Computed values

Crystal & Symmetry & System & Theory & Result \\
\hline
ordered Ga0.5Al0.5Se0.5S0.5 & - & sheet, bilayer, parallel stacking, Se over S & r2SCAN+D3(BJ) & theoretical direct gap E_g,dir 2.493 eV \\
CuNiO2 & Pmmm, orthorhombic & 3/3 superlattice & PBEsol+U & electronic density of states near the Fermi level (within about 0.4 eV) 0.303 states/eV per atom \\